Simulation summary

According to LDA on r2SCAN+rVV10 geometries, 180° domain wall on (010) in ferroelectric orthorhombic Pca2_1 HfO₂ with N substituted for O at the wall (with the tetragonal pattern kept and the polar layers in register, charge -1, defect at (0.25, 0.25, 0.25) of the non-polar parent's cell, 4-fold O site, one defect per 53 Å² of wall) (remark: not checked against measurements; uncorrected for its images' field, which can attract the wall) has a defect binding energy at the domain wall, where positive values favor binding of 0.004 eV and an absolute energy difference between the two domains of 0.002 eV.

At the DFT (r2SCAN) level, an O atom (bonded to 2 In and 2 Zn; 2.54 Å from the defect) at an O vacancy (charge 0; the missing O was bonded to 2 In, 1 Ga and 1 Zn; nearest metals Ga at 1.5 Å, Zn at 2.2 Å, In at 2.3 Å, In at 2.8 Å and Ga at 3.3 Å) in amorphous InGaZnO₄ quenched at 270 K/ps (remark: not checked against measurements; a learned potential made the glass; with the core hole its sign may differ) shows an initial-state contribution to the O 1s binding energy shift from the average over O atoms in the defect-free film of -0.34 eV and a change in the atom's initial-state O 1s binding energy on introducing the defect of 0.23 eV.

According to HSE06 on r2SCAN geometries, a Zn atom (bonded to 4 O; 3.45 Å from the defect) at interstitial H (charge -1; as H on metal; nearest metals Ga at 1.6 Å, Zn at 2.0 Å, Zn at 2.1 Å, Zn at 3.2 Å and Zn at 3.3 Å) in amorphous 1:3:6 indium-gallium-zinc oxide (remark: such values missed their lab check; a learned potential made the glass; usually not the lowest form at this charge) has a zinc-67 quadrupolar coupling C_Q of -13.8 MHz.

According to ωB97X-D3(BJ), gaseous SnH2Cl2 (name: dichlorodihydridotin) has a center-to-ligand Sn-H separation of 1.688 angstrom, a center-to-ligand Sn-Cl separation of 2.306 angstrom, a chlorine–tin–chlorine angle of 106 deg, a Cl–Sn–H angle of 108 deg and a hydrogen–tin–hydrogen angle of 118 deg.

At the harmonic transition-state theory on rev-vdW-DF2 level, the reaction H2O* → OH* + H* on Ru/Si-terminated CsCl-type RuSi(110) (remark: this method missed its lab check on barriers) shows a log10(kf/s⁻¹) at 200 °C of 4.7, a log10(kf/s⁻¹) at 300 °C of 5.9, a log10(kf/s⁻¹) at 400 °C of 6.8, a log10 kb (s⁻¹ per site, unit coverages) at 300 °C of 3.8 and a log₁₀ of the surface reaction probability per collision from the gas phase at 300 °C of -5.5.

At the r2SCAN ΔSCF on r2SCAN+rVV10 geometries level, a surface Hf atom (bonded to 6 O, and to Br of the adsorbate; 1.6 Å below the adsorbate-free surface's top heavy atom; one of 3 alike) beside intact adsorbed HfBr4 on surface-hydroxylated m-HfO₂(-111) (2.3 OH_t and 2.3 OH_br per nm²) (coverage 0.76 per nm²) (remark: its lab check passed, but had no case like this; at best metastable, as a reacted form is lower; a bond of the surface opens; less sure for a transition metal in a compound) shows a ΔBE(Hf 4f7/2) vs. the substrate peak of 0.13 eV, a Hf 4f7/2 initial-state shift vs. the substrate line of 0.17 eV and a Hf 4f7/2 XPS shift due to final-state effects, measured from the substrate's own peak of -0.04 eV.

At the harmonic transition-state theory on r2SCAN+rVV10//rev-vdW-DF2 level, the reaction cyclo[CH2CH2CH2CHCH]* → cyclo[CH2CH2CHCHCH]* + H* on Si-terminated TiSi(210) (axes b < c < a) (remark: the same calculation in rev-vdW-DF2 missed its lab check on barriers) shows a log10(kf/s⁻¹) at 200 °C of 5.4, a log10(kf/s⁻¹) at 300 °C of 6.6, a log10(kf/s⁻¹) at 400 °C of 7.4, a log10 kb (s⁻¹ per site, unit coverages) at 300 °C of 10.2 and a log₁₀ of the surface reaction probability per collision from the gas phase at 300 °C of -2.9.

At the RPBE on r2SCAN geometries level, the Co_Al defect in Ta₂AlC (P6₃/mmc, No. 194) (remark: not checked against measurements) shows a dissolution energy of Co with elemental bulk Co and Al as reference states of 1.07 eV.

At the CCSD(T)//ωB97X-D3(BJ) level, the gas-phase ion-pair formation e⁻ + Zr(vinyl)Cl3 → Zr(vinyl)Cl2⁺ + Cl⁻ + e⁻ (remark: not checked against measurements) shows a thermochemical threshold at 0 K of 8.44 eV.

At the LAK + Landauer transport level, the asymmetric 27.8° grain boundary (2 -8 7)/(-10 4 1) (Σ13) in L12 Al3Li (remark: the same calculation in r2SCAN missed its lab check on pure metals' clean boundaries) shows a RA of 0.757 fΩ m², a mean electron reflection probability of 40.5 % and an areal Landauer conductance of 0.5356 ×10¹⁵ S/m².

According to PBEsol on r2SCAN+rVV10 geometries, an La_Hf + V_O complex at the (010)-plane 180° domain wall in Pca2₁ orthorhombic HfO₂ (with the tetragonal pattern reversed and the polar layers in register, which is locally Pbca, charge +1, defect at (0, 0, 0) and (0.25, -0.25, 0.25) of the non-polar parent's cell, 3-fold O site, one defect per 53 Å² of wall) (remark: not checked against measurements; the defect's form is only metastable; a lower form on the path isn't counted; uncorrected for its images' field, which can attract the wall) has a defect binding energy at the domain wall, where positive values favor binding of -0.038 eV.

According to PBEsol on r2SCAN+rVV10 geometries, a parallel-plate capacitor of wurtzite-type Al₀.₆₇Sc₀.₃₃N(0001) with both Al(111) plates grounded (8 cation planes thick, ordered alloy with zigzag chains of the rarer cation, fcc Al strained to fit the film, abrupt single-domain model, with 1/3 H added for each outermost cation at its top interface, polarized away from the top interface) (remark: the same calculation in HSE06 missed its lab check; an electrode reconstructed) has an electron barrier Φe at the interface with negative bound polarization charge of 0.78 eV, a Φn (P pointing toward the interface) of 0.91 eV, a hole barrier Φh at the interface with negative bound polarization charge of 2.09 eV and a p-type SBH (polarization into the interface) of 1.96 eV.

At the rev-vdW-DF2 level, substitutional Cl at the S site in a freestanding 2H-WS₂ monolayer under a tensile biaxial strain of 4% (remark: a shallow level, mostly set by the cell's size; depends on the cell's size; such values missed their lab check) shows a (+1/0) defect level above the top of the valence band of 0.59 eV, a (+1/0) defect level below the bottom of the conduction band of 0.41 eV and an absolute (+1/0) transition level (vacuum level = 0) of -5.14 eV.

At the r2SCAN-D4/SMD//B3LYP-D4 with 12 explicit outer waters level, the reaction [Cu(C₃H₂O₄)(H₂O)₃](aq) ⇌ [Cu(C₃H₂O₄)(OH)(H₂O)₂]⁻(aq) + H⁺(aq) (ligand, in any protonation state: malonate) (remark: the same calculation in ωB97M-V/SMD missed its lab check; the method's mean absolute error on like measurements is 2.6 log units) shows a −log Ka at 25 °C of 7.2.

According to ωB97M-V//r2SCAN+rVV10, the reaction N-H* + AlEt3 → N-AlEt2* + C2H6 (first ligand exchange) on AlN(10-10), with one NH2 on each top Al and one H on each top N (0.93 nm² cell) (remark: not checked against measurements) has an adsorption energy before reaction (negative if bound) of -1.65 eV, an energy of reaction between isolated reactants and isolated products of -2.30 eV, an energy of the separated products relative to the separated reactants, at the best site found of -2.72 eV, an energy of reaction from isolated reactants to adsorbed products, before any product desorbs of -2.66 eV and a ΔE_des of the gaseous product of 0.36 eV.

At the transition-state theory on r2SCAN+rVV10 level, the reaction [C5H7O2]* + Ru(dmbd)(CO)3 → [C5H7O2]Ru(dmbd)(CO)2* + CO (Ru(dmbd)(CO)3 = tricarbonyl(2,3-dimethylbutadiene)ruthenium) at a full inhibitor layer of acetylacetone (enol) (bound by Hacac → C5H7O2* + ½ H2; 2.7 per nm²) on clean (111) surface of copper (1.48 nm² cell, gas at 10 Pa) (remark: not checked against measurements; with estimated vibrations) shows a kB T² d ln k/dT for the reaction from the adsorbed state at 250 °C of 2.11 eV, a log10 of the attempt frequency for reaction from the adsorbed state in s⁻¹ at 250 °C of 11.1, a decadic logarithm of the rate coefficient in s⁻¹ for reaction out of the adsorbed state at 250 °C of -9.3, a log10 of the backward rate constant (s⁻¹) at 250 °C of 11.0 and a log10 of the reactive sticking coefficient at 250 °C of -23.0.